transition-state theory on r²SCAN+rVV10 run on Cu2O(100) with a bridging OH density of 5.6 nm⁻², as a model of the native oxide on Cu, reaction aniline → NHPh* + H* (by N-H scission), 1.43 nm² cell, gas at 10 Pa (remark: this method missed its lab check on sticking probabilities; with estimated vibrations) finished: log10 of the prefactor of the reaction from the adsorbed state in s⁻¹ (250 °C) = 12.3, log10 of the rate constant of the reaction from the adsorbed state in s⁻¹ (250 °C) = 6.2
transition-state theory on r²SCAN+rVV10 run on clean (111) surface of copper, reaction Ta(NMe2)5 → Ta(NMe2)4* + NMe2* (Ta(NMe2)5 = pentakis(dimethylamido)tantalum) at a full inhibitor layer of butanethiol (bound by BuSH → C4H9S* + ½ H2; 6.1 per nm²), less one molecule per cell,, 1.48 nm² cell, gas at 10 Pa (remark: not checked against measurements; a surface atom is drawn up, over an unknown barrier; an unconfirmed saddle; with estimated vibrations) finished: log10 of the prefactor of the reaction from the adsorbed state in s⁻¹ (250 °C) = 14.1, log10 of the rate constant of the reaction from the adsorbed state in s⁻¹ (250 °C) = -16.1
transition-state theory on r²SCAN+rVV10 run on bare W(110), reaction AlMe2(OiPr) → AlC4H10O* + CH3* (AlMe2(OiPr) = isopropoxodimethylaluminium) at a full inhibitor layer of (dimethylamino)trimethylsilane (bound by SiMe3(NMe2) → SiC5H14N* + ½ H2; 2.0 per nm²), 1.48 nm² cell, gas at 10 Pa (remark: not checked against measurements; from a constrained structure, not a true saddle; the top may be a constrained point on the way into the layer; with estimated vibrations) finished: log10 of the prefactor of the reaction from the adsorbed state in s⁻¹ (250 °C) = 12.1, log10 of the rate constant of the reaction from the adsorbed state in s⁻¹ (250 °C) = 3.1
transition-state theory on r²SCAN+rVV10 run on clean (110) surface of molybdenum, reaction [C5H14NSi]* + SiH2(NEt2)2 → NEt2* + [C5H14NSi]SiH2(NEt2)* (SiH2(NEt2)2 = bis(diethylamino)silane) at a full inhibitor layer of (dimethylamino)trimethylsilane (bound by SiMe3(NMe2) → SiC5H14N* + ½ H2; 2.0 per nm²), 1.54 nm² cell, gas at 10 Pa (remark: not checked against measurements; from a constrained structure, not a true saddle; with estimated vibrations) finished: log10 of the prefactor of the reaction from the adsorbed state in s⁻¹ (250 °C) = 11.7, log10 of the rate constant of the reaction from the adsorbed state in s⁻¹ (250 °C) = -19.7